[PBEsol on HSE06 geometries] hexagonal lanthanum(III) oxide [P-3m1], substitutional Sr impurity at the La site complexed with an O vacancy, charge 0, spin 1/2, on the O site with 6 La at a mean 2.73 Å, about Cs symmetry, nucleus: La with 6 O at 2.30 to 2.72 Å, with the most spin (remark: the isotropic part lacks core polarization): ¹³⁹La isotropic hyperfine coupling constant = 156 MHz, anisotropic ¹³⁹La hyperfine coupling constant b (A∥ = a + 2b) = 22.1 MHz
[r²SCAN on HSE06 geometries] hafnium zirconate (HfZrO4) [Pc], substitutional Al impurity at the Hf site complexed with a substitutional La impurity at the Hf site, polar orthorhombic phase, Hf and Zr in alternate (001) planes, charge -1, spin 1/2, about C1 symmetry, nucleus: La with 8 O at 2.21 to 2.95 Å, part of the defect, 2.6 Å from the atom with the most spin (remark: this charge is never the stable one; the isotropic part lacks core polarization): ¹³⁹La isotropic hyperfine coupling constant = 44.2 MHz, anisotropic ¹³⁹La hyperfine coupling constant b (A∥ = a + 2b) = 17.6 MHz
[DD-PBE0 on HSE06 geometries] hafnium dioxide (HfO2) [Pca2_1], substitutional La impurity at the Hf site, charge 0, spin 1/2, about C1 symmetry, nucleus: La with 8 O at 2.29 to 2.97 Å, part of the defect, 2.32 Å from the atom with the most spin (remark: a lower, rearranged state exists; the electron may be partly the host's own; the isotropic part lacks core polarization): ¹³⁹La isotropic hyperfine coupling constant = 116 MHz, anisotropic ¹³⁹La hyperfine coupling constant b (A∥ = a + 2b) = 50.9 MHz